Computed values

r2SCAN+rVV10 gives a short-circuited MIM structure (insulator: wurtzite AlN(0001), electrodes: RhAl(110)) (8 cation planes thick, CsCl-type RhAl strained to fit the film, abrupt single-domain model, polarized from bottom to top, with one N moved from the film's outermost layer into the electrode at the bottom interface, one per 83 Å², neutral cell) (remark: not checked against measurements; the electrode is strained by up to 6.4%; an electrode reconstructed) an energy to move that N into the electrode of 2.74 eV, a number of electrons that the defect gives the bottom electrode's own atoms (Bader) of -0.21, a number of electrons that the defect gives the top electrode's own atoms (Bader) of -0.17, a Bader charge of the moved N of -2.03 e and a depth of the moved N past the electrode's first metal plane of 0.52 Å.
PBEsol with a finer k-mesh on r2SCAN+rVV10 geometries gives a short-circuited MIM structure (insulator: wurtzite AlN(0001), electrodes: WSi2(110)) (8 cation planes thick, tetragonal WSi2 strained to fit the film, abrupt single-domain model, polarized from bottom to top, with one N moved from the film's outermost layer into the electrode at the top interface, one per 75 Å², neutral cell) (remark: not checked against measurements; an electrode reconstructed) an energy to move that N into the electrode of 3.97 eV.